Simulation summary

With r2SCAN, we obtain for ordered InAs₀.₇₅P₀.₂₅ (P4̄3m, #215) a hole Fröhlich polaron binding energy of 7 meV and an electron polaron binding energy (Fröhlich model) of 2 meV. With r2SCAN, we obtain for ordered Ge₀.₂₅Si₀.₇₅O₂ (P3₂21, #154) a hole Fröhlich polaron binding energy of 820 meV and an electron polaron binding energy (Fröhlich model) of 166 meV.